Calculated properties

At the LDA level, rutile RhO2 shows a cell volume per atom of 10.0 Å^3/atom. According to GGA-PBEsol, Cu (space group Fm-3m) (+3% uniaxial strain along [111]) has a (ρλ)_ab of 6.582 10⁻¹⁶ Ω m², a ρλ figure of merit for c-axis transport of 6.659 10⁻¹⁶ Ω m², an energy relative to the unstrained structure of 6.458 meV atom⁻¹ and an axial stress under uniaxial loading (tensile positive) of 6.342 GPa.